## ScYO2S in P4mm, #99, (100) surface plane, top layer a half layer of ScOS, then YO, from the bulk band edges
r2SCAN meta-GGA results
ionization potential: 5.74 eV

## Ta2Mg2O7 in P-1, #2, (100) surface plane, top layer Mg, then O, from the bulk band edges
HSE06 hybrid DFT results
ionization potential: 7.87 eV

## Al4Bi2O9 in Pbam, #55, (010) surface plane, top layer Bi (out of BiAl), then 2 O, Al (out of BiAl), O, O, Al2O, O, O, BiAl, 2 O, 2 O, BiAl and O, from the bulk band edges
r2SCAN meta-GGA results
ionization potential: 5.85 eV

## Ba5Sb4 in Cmce, #64, (201) surface plane, top layer a half layer of Ba, then Ba and 2 Sb, from the bulk band edges
HSE06 hybrid DFT results
ionization potential: 3.17 eV